Simulation summary

| formula | space group | system | theory | remark | substitution energy [eV] |
|---|---|---|---|---|---|
| ordered In0.375Al0.625P | No. 8 | P-site Sb (site 8 of 8), 1 of 16 replaced | DFT-r2SCAN | doubtful: it includes the strain energy of another functional's geometry | 1.17 |
| Ga2AlAs3 | No. 44 | As-site Sn (next to 1 Al and 3 Ga), +0.75% biaxial strain in the (001) plane, 1/15 doping | DFT (LDA) | doubtful: it includes the strain energy of another functional's geometry | 1.62 |
| Cd3Mg3SSe5 | No. 156 | Se-site P (site 2 of 5), 1 of 20 replaced | DFT-PBE | - | 1.99 |
| Li2Zn2PAs | R3m | Si substituting for P, under +1.2% of biaxial strain in the (0001) plane ({111} on the underlying cubic axes), 1 in 4 | DFT-r2SCAN | doubtful: it includes the strain energy of another functional's geometry | 1.89 |
| Si4C3Ge | Amm2 | P substituting for Ge, 1 in 4 | PET-MAD-S 1.6 (machine-learned potential) | - | -1.93 |
| α-quartz SiO2 | P3121 | Al substituting for Si, 1 in 9 | MACE-MPA-0 (machine-learned potential) | - | 1.56 |
| TaGeSi | No. 153 | Ta-site Sn, 1 of 9 replaced | PET-MAD-S 1.6 (machine-learned potential) | - | 4.52 |
| Y3InN4 | No. 166 | Y-site Cd (site 1 of 2), 1 of 12 replaced | MACE-MPA-0+D3(BJ) (machine-learned potential) | - | 4.67 |
| Zn7S4Se2Te | No. 160 | Zn-site Bi (site 5 of 7), 1 of 21 replaced | r²SCAN+D4 | - | 3.18 |
| ordered GeS1.5Se0.5 | - | S-site Te (site 2 of 3) in a sheet, 1 of 18 replaced | PET-MAD-S 1.6 (machine-learned potential) | - | 0.77 |
| Ta3CN2 | No. 8 | Ta-site Bi (6-fold site), 1 of 18 replaced | DFT-PBE | - | 7.96 |
| SrPd2As2 | No. 139 | As-site Ge, 1 of 10 replaced | DFT-PBEsol | - | 0.04 |
| HfZr2NbN4 | No. 187 | N-site C (next to 3 Nb and 3 Zr), 1 of 16 replaced | MACE-MPA-0 (machine-learned potential) | - | 1.63 |
| LuTaO4 | No. 13 | Lu-site La, 1 of 4 replaced | DFT-PBE | doubtful | 0.58 |
| ordered Cd0.5Zn0.5O | No. 160 | O-site Cl (next to 3 Cd and 1 Zn), 1 of 14 replaced | DFT-r2SCAN | - | 1.36 |
| ordered Sn0.5Si0.5C | No. 156 | Si-site Ga (site 1 of 2), 1 of 8 replaced | PET-OMat-S (machine-learned potential) | - | 1.31 |
| pyrite CuS2 | - | Cu-site Mn, 1 of 8 replaced | PET-OMat-S (machine-learned potential) | - | -1.40 |
| CuPt-ordered InAs0.5Sb0.5 | - | In-site Zn (next to 3 As and 1 Sb), 1 of 14 replaced | DFT-PBEsol | - | 0.38 |
| TaMoSe4 | P-6m2 | Cl substituting for Se (next to 3 Ta), 1 in 16 | PET-OMAD-S (machine-learned potential) | doubtful: it includes the strain energy of another functional's geometry | -0.77 |
| PbCdSSe | No. 160 | Pb-site Sb, 1 of 7 replaced | DFT-r2SCAN | doubtful | 1.59 |
| PtNiGeSi | No. 6 | Pt-site Co (next to 2 Ge, 2 Ni, 2 Pt and 4 Si), 1 of 8 replaced | DFT-r2SCAN | doubtful: it includes the strain energy of another functional's geometry | 0.80 |
| Cd5HgS3Te3 | P3m1 | Bi substituting for Te (site 2 of 3), 1 in 9 | DFT-PBEsol | - | 1.72 |
| cubic GaP | - | P-site Se, 1 of 16 replaced | SevenNet-l3i5+D3(BJ) (machine-learned potential) | - | -0.30 |
| ordered Hf0.5Zr0.5O2 | No. 7 | Zr-site La, 1 of 4 replaced | DFT-r2SCAN | doubtful | 3.58 |
| ordered In0.5Al0.5P0.75As0.25 | No. 25 | Al-site Ge (next to 4 P), 1 of 8 replaced | DFT-r2SCAN | - | 2.41 |
| Hg2Zn4Se3Te3 | No. 156 | Te-site Bi (site 2 of 3), 1 of 9 replaced | PBE+D3 | doubtful: it includes the strain energy of another functional's geometry | 1.42 |
| Cu2ZnSiSe4 | No. 82 | Zn-site Ga, 1 of 4 replaced | DFT-PBEsol | - | 1.21 |
| Co3NiSi8 | No. 221 | Si-site In, 1 of 16 replaced | MACE-MPA-0 (machine-learned potential) | - | 1.63 |
| tetragonal InTe | I4/mcm | Al substituting for In (4-fold site), 1 in 16 | DFT-PBE | doubtful | -0.35 |
| ordered Sr0.5Ca0.5O | No. 166 | O-site P, 1 of 14 replaced | DFT-PBE | doubtful: it includes the strain energy of another functional's geometry | 6.28 |
| WNb3 | No. 47 | Nb-site Ta (site 2 of 3), -0.8% (100) biaxial strain ({110} of the parent cubic lattice), 1 out of 24 replaced | WC | doubtful: it includes the strain energy of another functional's geometry | 0.02 |
| ordered Ge0.4Si0.6 | No. 8 | Si-site P (site 4 of 6), 1 of 18 replaced | SCAN | doubtful: it includes the strain energy of another functional's geometry | 0.44 |